First-principles data

Compound  Space group  Theory  Enthalpy of formation [eV atom⁻¹]
GeS4  I41/amd  r2SCAN+rVV10  -0.06